Simulation summary

Crystal	Space group	Method	Result
Li6Cd3As4	R3m, no. 160	r2SCAN	density ρ 4.64 g/cm³; atomization energy per atom 2.51 eV atom⁻¹
RbCrH2O	Ama2	r2SCAN	density ρ 3.43 g/cm³; ΔE vs. competing phases 72 meV per atom; atomization energy per atom 3.28 eV atom⁻¹
Pa2Ru3Si	R-3m, no. 166	PBEsol	density ρ 13.16 g/cm³; density of states at the Fermi level 1.05 per eV per atom
CaMnO3	Imma, no. 74	r2SCAN+U	density ρ 4.61 g/cm³
CuMnO(PO4)	C2/c, no. 15	r2SCAN	density ρ 4.32 g/cm³; atomization energy per atom 4.99 eV atom⁻¹
Ba2EuO2I2	I4/mmm, no. 139	r2SCAN+rVV10	density ρ 6.05 g/cm³; ΔE vs. competing phases 116 meV per atom; atomization energy per atom 4.77 eV atom⁻¹; density of states at the Fermi level 0.24 per eV per atom
Ti2VTe	P42/mmc, no. 131	PBE	density ρ 6.89 g/cm³; ΔE vs. competing phases 134 meV per atom; atomization energy per atom 4.84 eV atom⁻¹; density of states at the Fermi level 1.39 per eV per atom
TlLaF4	I41/amd	r2SCAN+rVV10	density ρ 6.47 g/cm³; ΔE vs. competing phases 77 meV per atom; atomization energy per atom 5.28 eV atom⁻¹